Task: estimate the HSE result for C15H13NO4 (P-1, no. 2).
Answer: calculated direct gap Eg^dir 3.52 eV and calculated E_gap with SO coupling 3.51 eV

Task: estimate the HSE result for Na2Hg2OsO6 (C2/m, no. 12).
Answer: calculated direct gap Eg^dir 2.14 eV, calculated E_gap with SO coupling 2.21 eV and calculated spin-orbit-corrected direct band-gap energy 2.21 eV

Q: What does HSE give for LiVO2(TeO3) (P2_12_12_1, no. 19)?
A: The calculated direct gap Eg^dir is 4.07 eV, the calculated E_gap with SO coupling is 4.00 eV and the calculated spin-orbit-corrected direct band-gap energy is 4.04 eV.

Q: What does HSE give for CuOsF7 (Imma, no. 74)?
A: The calculated direct gap Eg^dir is 3.38 eV.